Simulation summary

formula, space group, system, method, remark, result
wurtzite GaN, -, calcium dopant on a gallium site (Ca(Ga)), DD-RSH-CAM, -, "distance from the Ca atom to its nearest neighbour, N (charge +1) 2.18 Å; displacement of the Ca atom from the lattice site (charge +1) 0.16 Å; distance from the Ca atom to its nearest neighbour, N (charge 0) 2.19 Å; displacement of the Ca atom from the lattice site (charge 0) 0.14 Å; distance from the Ca atom to its nearest neighbour, N (charge -1) 2.17 Å; displacement of the Ca atom from the lattice site (charge -1) 0.02 Å"
Al7InN8, Cm, "calcium dopant on an indium site (Ca(In)), alloy with an ordered atomic arrangement", r2SCAN meta-GGA, -, "distance from the Ca atom to its nearest neighbour, N (charge 0) 2.17 Å; displacement of the Ca atom from the lattice site (charge 0) 0.12 Å; distance from the Ca atom to its nearest neighbour, N (charge -1) 2.17 Å; displacement of the Ca atom from the lattice site (charge -1) 0.03 Å"
α-N4Si3, -, "calcium dopant on a silicon site (Ca(Si)), 6c site, 4-fold coordinated by nitrogen, average site–N distance 1.74 Å", HSE06 hybrid DFT, this charge state isn't settled, "distance from the Ca atom to its nearest neighbour, N (charge -2) 2.24 Å; displacement of the Ca atom from the lattice site (charge -2) 2.01 Å"